We ran LDA on TiReS4 in P-3m1 (at 1 GPa) and found that its density of states within about 0.4 eV of the Fermi level is 0.631 states/eV per atom and its largest spin moment on one atom is 0.000 μB.
When Li9Mg2CoO3 in No. 164 is calculated with TM, the density of states within about 0.4 eV of the Fermi level is 0.381 states/eV per atom, the spin polarisation near the Fermi level is -23.51 % and the largest spin moment on one atom is 1.754 μB.